Simulation summary

ωB97M-V//r2SCAN+rVV10 run on H2O2 adsorbed on silicon (100)-(2×1) terminated with one H per dimer atom, coverage 0.85 per nm², reacted: split into O (on Si) and OH2 (unbound), 1 O-O and 1 O-H bonds opened and 1 O-H bond formed (remark: not checked against measurements; other products may be lower) finished: reactive adsorption energy from the gas (negative if exothermic) = -5.50 eV
r2SCAN+rVV10 run on CO on Si-CH3-terminated α-cristobalite SiO2(101) (4.9 Si-CH3 per nm²), coverage 0.61 per nm², reacted: C2H3O (with CH3 from the surface, on Si) (remark: not checked against measurements; other products may be lower) finished: reactive adsorption energy from the gas (negative if exothermic) = -0.15 eV